Simulation summary

At the GLLB-SC level, ZnSiCl6 (space group R-3) shows a theoretical E_gap of 4.08 eV.